Simulation summary

Formula, System, Functional, Pt–O(carboxyl) bond length [Å], Bond distance between platinum and the hydroxyl oxygen [Å], Distance from Pt to the nearest coordinated water oxygen [Å], Maximum Pt–O distance to coordinated water [Å]
[Pt(C2H3O2)(OH)(H2O)2] dissolved in water, "square planar, singlet, ligand bound by 1 carboxyl O; ligand, in any protonation state: acetate", B3LYP-D4/C-PCM with no outer waters, 2.062, 1.995, 2.041, 2.064